First-principles data

Compound	Symmetry	Case	Method	Remark	E_vac − E_VBM [eV]
rhombohedral C2MnO6	R-3, No. 148	free-standing 2D crystal, 1 layer	r2SCAN+rVV10	-	8.12
orthorhombic Au2PRbSe4	I222, No. 23	(010)-oriented surface, 12.0 Å film	HISS	-	6.15
rhombohedral Nb2O3	R-3, No. 148	(10-11)-oriented surface, 12.5 Å film	DFT-r2SCAN	-	4.57
FeGeOSe	Pca21	sheet, 1 layer	r2SCAN+rVV10	not the ground state	4.65
monoclinic Cl2Cs2F4Ti	C2/m, No. 12	(010)-oriented surface, 6.9 Å film	DFT-HSE06	-	8.02
orthorhombic AsBa2GaP	Pmmn, No. 59	(100)-oriented surface, 8.6 Å film	DFT-HSE06	-	4.05
monoclinic Ga2InN4Sc	C2/m, No. 12	(010)-oriented surface, 6.3 Å film	DFT-PBEsol	-	4.40
tetragonal AlAs3B2	I-4m2, No. 119	(100)-oriented surface, 3.5 Å film	DFT-HSE06	-	5.16